Formula; Symmetry; System; Method; Result
SrMnWO6; P312; -; DD-RSH-CAM; largest local spin magnetic moment μ_spin 3.263 μ_B
ordered SnSe0.25S0.75; Pm; -3.6% biaxial strain parallel to (010); PET-MAD-S 1.6 (machine-learned potential); volume 25 A^3/atom
IrO2; P42/mnm; under +1.12% shear between [100] and [001]; r2SCAN meta-GGA; "density of states within about 0.2 eV of the Fermi energy 0.473 states/eV per atom; strain-induced change in total energy 0.483 meV per atom; shear component of the stress tensor 1.304 GPa"
NbRuCo4; F-43m; -; TM; "density of states within about 0.2 eV of the Fermi energy 1.094 states/eV per atom; spin polarization near EF -45.92 %; largest local spin magnetic moment μ_spin 1.523 μ_B"